Calculated properties

a-GaZnO (Ga:Zn = 2:1), O atom (bonded to 2 Ga and 1 Zn; 3.07 Å from the defect) at an O vacancy (charge 0; the missing O was bonded to 2 Ga and 1 Zn; nearest metals Ga at 1.5 Å, Ga at 1.6 Å, Zn at 2.4 Å, Zn at 3.1 Å and Ga at 3.2 Å); HSE06 on r2SCAN geometries (remark: such values missed their lab check; a learned potential made the glass); nuclear quadrupole coupling constant C_Q of ¹⁷O: 6.21 MHz
amorphous In-Ga-Zn-O (In:Ga:Zn = 1:4:1), O atom (bonded to 2 In, 1 Ga and 1 Zn; 3.59 Å from the defect) at interstitial H (charge -1; as a hydroxyl; nearest metals Zn at 2.4 Å, Ga at 2.5 Å, In at 2.6 Å, Zn at 2.7 Å and Zn at 2.7 Å); HSE06 on r2SCAN geometries (remark: such values missed their lab check; a learned potential made the glass; it may ionize in a larger cell; metals trap two of the electrons, and in HSE06 such forms are almost never as stable as charge +1); nuclear quadrupole coupling constant C_Q of ¹⁷O: 2.74 MHz
a-InGaO (In:Ga = 2:1), O atom (bonded to 4 In; 3.75 Å from the defect) at two interstitial H from a split H2 (charge 0; as one H on metal and a hydroxyl; the metals nearest to either H are In at 1.7 Å, Ga at 2.5 Å, In at 2.7 Å, In at 2.8 Å and In at 3.0 Å); HSE06 on r2SCAN geometries (remark: such values missed their lab check; a learned potential made the glass); nuclear quadrupole coupling constant C_Q of ¹⁷O: -2.98 MHz
amorphous In-Ga-Zn oxide (In:Ga:Zn = 2:1:3), O atom (bonded to 2 In, 1 Ga and 1 Zn at 1.85 to 2.41 Å), defect-free, quenched sample 4; LAK on r2SCAN geometries (remark: such values missed their lab check; a learned potential made the glass); nuclear quadrupole coupling constant C_Q of ¹⁷O: 2.50 MHz
a-InGaO (In:Ga = 1:1), O atom (bonded to 1 In and 2 Ga; 3.26 Å from the defect) at an O vacancy (charge +2; the missing O was bonded to 3 Ga; nearest metals Ga at 2.0 Å, Ga at 2.2 Å, Ga at 2.3 Å, Ga at 3.2 Å and In at 3.5 Å); HSE06 on r2SCAN geometries (remark: such values missed their lab check; a learned potential made the glass); nuclear quadrupole coupling constant C_Q of ¹⁷O: 5.66 MHz
a-InGaO (In:Ga = 3:1), O atom (bonded to 4 In; 3.20 Å from the defect) at an O vacancy holding two H (charge +2; as one H on metal and a hydroxyl; the missing O was bonded to 4 In; nearest metals In at 2.2 Å, In at 2.2 Å, In at 2.2 Å, In at 2.7 Å and In at 3.8 Å); HSE06 on r2SCAN geometries (remark: such values missed their lab check; a learned potential made the glass); nuclear quadrupole coupling constant C_Q of ¹⁷O: -2.57 MHz
amorphous In-Zn oxide (In:Zn = 1:3), O atom (bonded to 3 Zn; to 4 Zn without the defect; 3.81 Å from the defect) at an O vacancy holding one H (charge +1; as H on metal; the missing O was bonded to 1 In and 3 Zn; nearest metals Zn at 2.0 Å, Zn at 2.1 Å, In at 2.4 Å, Zn at 2.8 Å and Zn at 3.4 Å); r²SCAN (remark: such values missed their lab check; a learned potential made the glass); nuclear quadrupole coupling constant C_Q of ¹⁷O: 3.21 MHz; asymmetry η_Q of the quadrupole coupling tensor: 0.73
amorphous InGaZnO4 generated with a cooling rate of 3 K/ps, O atom (bonded to 2 In and 1 Ga; 3.99 Å from the defect) at an O vacancy with one H 3.7 Å away (charge -1; as H on metal; the missing O was bonded to 1 In, 1 Ga and 2 Zn; the metals nearest to the vacant site are Ga at 1.2 Å, Ga at 1.7 Å, Ga at 2.8 Å, Zn at 3.0 Å and In at 3.3 Å); r²SCAN (remark: such values missed their lab check; a learned potential made the glass; it may ionize in a larger cell; metals trap two of the electrons, and in HSE06 such forms are almost never as stable as charge +1); nuclear quadrupole coupling constant C_Q of ¹⁷O: 4.74 MHz; asymmetry η_Q of the quadrupole coupling tensor: 0.05
a-InGaO (In:Ga = 1:5), O atom (bonded to 1 In and 2 Ga; 3.43 Å from the defect) at interstitial H (charge -1; as H on metal; nearest metals Ga at 1.7 Å, Ga at 1.8 Å, Ga at 2.7 Å, Ga at 3.2 Å and Ga at 3.2 Å); r²SCAN (remark: such values missed their lab check; a learned potential made the glass; usually not the lowest form at this charge); nuclear quadrupole coupling constant C_Q of ¹⁷O: 5.04 MHz; asymmetry η_Q of the quadrupole coupling tensor: 0.31
a-InZnO (In:Zn = 1:2), O atom (bonded to 1 In and 3 Zn; 3.18 Å from the defect) at an O vacancy holding two H (charge 0; as two H on metals; the missing O was bonded to 2 In and 2 Zn; nearest metals Zn at 1.9 Å, In at 2.4 Å, Zn at 2.6 Å, In at 2.8 Å and Zn at 3.0 Å); r²SCAN (remark: such values missed their lab check; a learned potential made the glass); nuclear quadrupole coupling constant C_Q of ¹⁷O: -2.38 MHz; asymmetry η_Q of the quadrupole coupling tensor: 0.70
amorphous form of Ga2O3, O atom (bonded to 3 Ga at 1.80 to 1.99 Å), defect-free, quenched sample 5; r2SCAN with semicore states (remark: such values missed their lab check; a learned potential made the glass); nuclear quadrupole coupling constant C_Q of ¹⁷O: 3.33 MHz
amorphous In-Ga-Zn-O (In:Ga:Zn = 2:3:1), O atom (bonded to 3 In and 1 Ga; 3.83 Å from the defect) at interstitial H (charge -1; as H on metal; nearest metals In at 1.9 Å, In at 2.0 Å, Ga at 3.0 Å, Ga at 3.2 Å and In at 3.4 Å); r²SCAN (remark: such values missed their lab check; a learned potential made the glass; the structure isn't a minimum in HSE06; usually not the lowest form at this charge); nuclear quadrupole coupling constant C_Q of ¹⁷O: 2.67 MHz; asymmetry η_Q of the quadrupole coupling tensor: 0.40
amorphous In-Ga-Zn-O (In:Ga:Zn = 4:1:1), O atom (bonded to 3 In and 1 Ga; 2.65 Å from the defect) at interstitial H (charge -1; as H on metal; nearest metals Ga at 1.6 Å, In at 2.0 Å, In at 3.1 Å, In at 3.3 Å and In at 3.4 Å); HSE06 on r2SCAN geometries (remark: such values missed their lab check; a learned potential made the glass; usually not the lowest form at this charge; includes a lasting rearrangement of the glass); nuclear quadrupole coupling constant C_Q of ¹⁷O: -2.49 MHz
amorphous In-Ga oxide (In:Ga = 1:2), O atom (bonded to 3 Ga; 3.15 Å from the defect) at an O vacancy (charge 0; the missing O was bonded to 2 In and 1 Ga; nearest metals In at 1.8 Å, Ga at 1.8 Å, In at 2.5 Å, Ga at 3.6 Å and Ga at 3.6 Å); LAK on r2SCAN geometries (remark: such values missed their lab check; a learned potential made the glass); nuclear quadrupole coupling constant C_Q of ¹⁷O: 4.65 MHz
a-GaZnO (Ga:Zn = 5:1), O atom (bonded to 2 Ga and 1 Zn; 3.07 Å from the defect) at interstitial H (charge -1; as a hydroxyl; nearest metals Ga at 2.4 Å, Ga at 2.5 Å, Ga at 2.5 Å, Ga at 2.6 Å and Zn at 2.6 Å); r²SCAN (remark: such values missed their lab check; a learned potential made the glass; metals trap two of the electrons; includes a lasting rearrangement of the glass); nuclear quadrupole coupling constant C_Q of ¹⁷O: 4.96 MHz; asymmetry η_Q of the quadrupole coupling tensor: 0.46
a-InZnO (In:Zn = 5:1), O atom (bonded to 3 In and 1 Zn at 2.11 to 2.19 Å), defect-free, quenched sample 3; LAK on r2SCAN geometries (remark: such values missed their lab check; a learned potential made the glass); nuclear quadrupole coupling constant C_Q of ¹⁷O: -0.96 MHz
amorphous In-Ga-Zn-O (In:Ga:Zn = 5:1:6), O atom (bonded to 1 In, 1 Ga and 2 Zn; 3.38 Å from the defect) at an O vacancy (charge +2; the missing O was bonded to 4 Zn; nearest metals Zn at 2.0 Å, Zn at 2.1 Å, Zn at 2.1 Å, Zn at 2.3 Å and Ga at 3.3 Å); r²SCAN (remark: such values missed their lab check; a learned potential made the glass; the sign means little, as η is near 1); nuclear quadrupole coupling constant C_Q of ¹⁷O: 1.32 MHz; asymmetry η_Q of the quadrupole coupling tensor: 0.93
a-InZnO (In:Zn = 1:5), O atom (bonded to 1 In and 3 Zn at 1.97 to 2.14 Å), defect-free, quenched sample 4; r2SCAN with semicore states (remark: such values missed their lab check; a learned potential made the glass); nuclear quadrupole coupling constant C_Q of ¹⁷O: 3.86 MHz
amorphous In-Ga-Zn-O (In:Ga:Zn = 1:2:1), O atom (bonded to 3 Ga; 2.62 Å from the defect) at an O vacancy (charge +2; the missing O was bonded to 1 In, 1 Ga and 1 Zn; nearest metals Zn at 2.5 Å, In at 2.8 Å, Ga at 2.9 Å, Ga at 3.2 Å and Zn at 3.3 Å); LAK on r2SCAN geometries (remark: such values missed their lab check; a learned potential made the glass; the sign means little, as η is near 1); nuclear quadrupole coupling constant C_Q of ¹⁷O: 5.33 MHz
a-InZnO (In:Zn = 2:1), O atom (bonded to 4 In; 2.84 Å from the defect) at an O vacancy (charge +2; the missing O was bonded to 3 In; nearest metals In at 1.9 Å, In at 2.2 Å, In at 2.5 Å, In at 3.0 Å and In at 3.2 Å); LAK on r2SCAN geometries (remark: such values missed their lab check; a learned potential made the glass); nuclear quadrupole coupling constant C_Q of ¹⁷O: -3.18 MHz
amorphous In-Ga-Zn-O (In:Ga:Zn = 1:3:6), O atom (bonded to 2 Ga and 2 Zn at 1.91 to 2.19 Å), defect-free, quenched sample 5; LAK on r2SCAN geometries (remark: such values missed their lab check; a learned potential made the glass); nuclear quadrupole coupling constant C_Q of ¹⁷O: 3.54 MHz
amorphous In-Ga-Zn-O (In:Ga:Zn = 1:3:2), O atom (bonded to 3 Ga at 1.83 to 1.92 Å), defect-free, quenched sample 8; LAK on r2SCAN geometries (remark: such values missed their lab check; a learned potential made the glass); nuclear quadrupole coupling constant C_Q of ¹⁷O: 6.27 MHz
amorphous Ga-Zn oxide (Ga:Zn = 1:1), O atom (bonded to 2 Ga and 1 Zn; 2.55 Å from the defect) at interstitial H (charge +1; as a hydroxyl; nearest metals Ga at 2.4 Å, Zn at 2.7 Å, Ga at 2.8 Å, Zn at 2.8 Å and Ga at 3.4 Å); LAK on r2SCAN geometries (remark: such values missed their lab check; a learned potential made the glass); nuclear quadrupole coupling constant C_Q of ¹⁷O: 4.24 MHz
amorphous In-Ga-Zn-O (In:Ga:Zn = 3:1:1), O atom (bonded to 4 In; 3.88 Å from the defect) at interstitial H (charge -1; as a hydroxyl; nearest metals Zn at 2.3 Å, In at 2.4 Å, In at 2.5 Å, In at 3.0 Å and In at 3.2 Å); r²SCAN (remark: such values missed their lab check; a learned potential made the glass; it may ionize in a larger cell; metals trap two of the electrons, and in HSE06 such forms are almost never as stable as charge +1); nuclear quadrupole coupling constant C_Q of ¹⁷O: -2.63 MHz; asymmetry η_Q of the quadrupole coupling tensor: 0.45
amorphous In-Ga-Zn-O (In:Ga:Zn = 10:1:1), O atom (neighbours Ga at 1.85 Å (which has 4 O), Zn at 1.99 Å (4 O), In at 2.17 Å (6 O), In at 2.43 Å (4 O); 3.06 Å from the defect) at an O vacancy holding two H (charge 0; as two H on metals; the missing O was bonded to 3 In and 1 Ga; nearest metals Ga at 1.8 Å, In at 2.3 Å, In at 2.4 Å, In at 2.5 Å and In at 3.6 Å); r²SCAN (remark: such values missed their lab check; a learned potential made the glass; includes a lasting rearrangement of the glass; the sign means little, as η is near 1); nuclear quadrupole coupling constant C_Q of ¹⁷O: 1.80 MHz; asymmetry η_Q of the quadrupole coupling tensor: 0.89
amorphous In-Ga-Zn-O (In:Ga:Zn = 1:1:2), O atom (of a hydroxyl; neighbours Zn at 1.98 Å (which has 4 O), In at 2.27 Å (5 O), In at 2.31 Å (5 O); H at 0.988 Å; 0.99 Å from the defect) at two interstitial H from a split H2 (charge 0; as one H on metal and a hydroxyl; the metals nearest to either H are Zn at 1.6 Å, Zn at 2.5 Å, In at 2.6 Å, In at 2.6 Å and In at 2.8 Å); HSE06 on r2SCAN geometries (remark: such values missed their lab check; a learned potential made the glass); nuclear quadrupole coupling constant C_Q of ¹⁷O: -4.66 MHz; asymmetry η_Q of the quadrupole coupling tensor: 0.30
amorphous In-Ga-Zn-O (In:Ga:Zn = 2:1:2), O atom (bonded to 1 In, 1 Ga and 1 Zn; to 2 In, 1 Ga and 1 Zn without the defect; 3.30 Å from the defect) at interstitial H (charge -1; as a hydroxyl; nearest metals Zn at 2.3 Å, Zn at 2.4 Å, In at 2.4 Å, Zn at 2.5 Å and Ga at 3.3 Å); r²SCAN (remark: such values missed their lab check; a learned potential made the glass; it may ionize in a larger cell; metals trap two of the electrons, and in HSE06 such forms are almost never as stable as charge +1); nuclear quadrupole coupling constant C_Q of ¹⁷O: 2.80 MHz; asymmetry η_Q of the quadrupole coupling tensor: 0.13
amorphous In-Ga-Zn-O (In:Ga:Zn = 3:2:1), O atom (bonded to 3 In; 3.87 Å from the defect) at interstitial H (charge -1; as H on metal; nearest metals Zn at 1.7 Å, Zn at 1.8 Å, Ga at 3.1 Å, Zn at 3.1 Å and Ga at 3.2 Å); HSE06 on r2SCAN geometries (remark: such values missed their lab check; a learned potential made the glass; usually not the lowest form at this charge); nuclear quadrupole coupling constant C_Q of ¹⁷O: 6.05 MHz